Computed values

According to HSE, Ta incorporated on the Sn sublattice in rutile tin(IV) oxide (P4₂/mnm) (1 of 8 replaced) has a substitution energy of -2.7 eV. At the GGA-PBEsol level, a neutral vacancy on the N sublattice (site 1 of 3) in InAl₂N₃ (Cc) (36-atom host supercell, chemical potentials taken from the elemental phases) shows a formation energy of 3.3 eV. According to HSE, the (010) surface of BeZnS2 (Pmn21) (7.2 Å film) has an electron affinity of 2.5 eV. According to r²SCAN, a neutral Sn antisite on the Ga site in Zr₄GaSnC₂ (P-6m2) (32 atoms/cell) has a density of states within about 0.4 eV of the Fermi level of 0.309 states/eV per atom. According to GGA-PBEsol, SrCo₂PAs (I4mm) has a density of states within about 0.4 eV of the Fermi level of 0.733 states/eV per atom, a spin polarisation near the Fermi level of 14.49 % and a largest spin moment on one atom of 0.293 μB. At the mTASK level, Ca₂ZrO₄ (100) (Pbam) (thickness t = 14.2 Å) shows a computed band gap of 4.8 eV. At the vdW-DF level, Co₂Al₅ (P6₃/mmc) (remark: doubtful: the average over energy may be far from the value at the Fermi level itself, and can even change the other way) shows a density of states within about 0.4 eV of the Fermi level of 0.278 states/eV per atom. According to GGA-PBEsol, a neutral Te vacancy (site 2 of 2) in Ag5BiTe6 (C2/m) (36-atom cell, from the pure elements) has a formation energy of 0.8 eV. At the PET-MAD-S 1.6 (machine-learned potential) level, a nanosheet of Hf₃S₄Te₂ (C2/m) (1 monolayer) (remark: doubtful: it includes the strain energy of another functional's geometry) shows a formation energy of -1.5 eV per atom. According to r²SCAN, a neutral Ta antisite on the La site (site 2 of 2) in KLa₂TaO₆ (R3) (30 atoms/cell) (remark: doubtful: the moment doesn't fit the electron count, so bands are partly filled on this k-mesh) has a net spin moment of the cell of 1 μB and a largest spin moment on one atom of 0.380 μB. At the HSE level, ZrTaN₃ (100) (Pnma) (thickness t = 11.4 Å) shows a surface energy of 1.2 J/m². According to PET-OMat-S (machine-learned potential), Ga incorporated on the In sublattice in Zr₃InC (Cmcm) (1 of 6 replaced) has a substitution energy of -0.4 eV. According to GGA-PBEsol, a neutral C self-interstitial in Ti₈C₄O₃ (C2/m) (30 atoms/cell) has a density of states within about 0.4 eV of the Fermi level of 0.362 states/eV per atom. According to rVV10, a nanosheet of NiV₂F₁₂ (P-1) (2L) has a largest spin moment on one atom of 1.682 μB. According to HSE, a neutral vacancy on the O sublattice in Ba₂TlNbO₆ (R-3) (30-atom host supercell, chemical potentials taken from the elemental phases) (remark: doubtful: it includes the strain energy of another functional's geometry) has a formation energy of 2.2 eV. At the GGA-PBEsol level, Zr substituting for Ta in TaMoN (P4/nmm) (1 in 8) shows a substitution energy of -1.2 eV. According to HSE, Au₃GaSn (100) (P2₁/m) (thickness t = 10.9 Å) (remark: doubtful: it includes the strain energy of another functional's geometry) has a surface energy of 0.5 J/m². According to GGA-PBEsol, Hf₃MoRu₂ (110) (P4/mmm) (thickness t = 4.5 Å) has a work function of 4.0 eV. According to OFR2, ordered Cr₃Sn₀.₂₅Si₀.₇₅ (Fm-3) (remark: doubtful: it includes the strain energy of another functional's geometry) has a formation energy of -0.1 eV per atom. According to LDA, Ge substituting for In (site 4 of 4) in In6NP5 (Pmm2) (1 in 12) (remark: doubtful: it includes the strain energy of another functional's geometry) has a substitution energy of 0.6 eV. At the vdW-DF-cx level, Au incorporated on the Ni sublattice in Y₃NiAl₃ (P-1) (1 of 4 replaced) (remark: doubtful: it includes the strain energy of another functional's geometry) shows a substitution energy of -0.5 eV. According to r²SCAN, a neutral Ge-on-Si antisite (site 4 of 6) in SnGeSi6 (P3m1) (32-atom cell) has a mean outward shift of the defect site's first shell of neighbours of 0.034 Å and a largest shift of a host atom of 0.038 Å. At the LDA level, a neutral vacancy on the H sublattice (site 1 of 2) in KCuH₂ (C2/m) (32-atom host supercell, chemical potentials taken from the elemental phases) (remark: doubtful: it includes the strain energy of another functional's geometry) shows a formation energy of 1.6 eV. According to r²SCAN, the (0001) surface of Pt2ZnGe2 (P-3m1) (10.3 Å film) has a mean distance to the nearest neighbour of 2.573 Å, a distance between the film's outermost nuclei of 8.515 Å and a shortest distance between two atoms of 2.529 Å. At the GGA-PBEsol level, diindium selenide (In₂Se) (Cmcm) shows a density of states within about 0.2 eV of the Fermi level of 0.274 states/eV per atom. At the GGA-PBEsol level, a neutral vacancy on the Zn sublattice (next to 2 Pd and 10 Zn) in PdZn₈ (I4/mmm) (27 atoms/cell) shows a density of states within about 0.4 eV of the Fermi level of 0.258 states/eV per atom. At the GFN1-xTB (tight binding) level, ordered AlP₀.₂₅As₀.₅Sb₀.₂₅ (I-4) shows a bulk modulus of 70 GPa. According to HSE, a neutral B antisite on the Ga site in GaAl₂BAs₄ (Pmm2) (64-atom host supercell, chemical potentials taken from the elemental phases) (remark: doubtful: it includes the strain energy of another functional's geometry) has a formation energy of 1.8 eV. At the HSE level, CsInVCl₆ (11-20) (P312) (thickness t = 13.0 Å) (remark: not the ground state) shows a net magnetic moment of 0.3 μB per atom. At the vdW-DF level, Br incorporated on the Te sublattice in Sc₃PTe (P2₁/m) (1 of 6 replaced) shows a density of states within about 0.4 eV of the Fermi level of 0.839 states/eV per atom. According to HSE03, a neutral Pd-on-Ru antisite in Zr4RuPd (P4/mmm) (24-atom cell) has a density of states within about 0.4 eV of the Fermi level of 0.645 states/eV per atom. According to GGA-PBEsol, Y₅SbBi₄ (I4/m) has a volume of 30 Å³ per atom.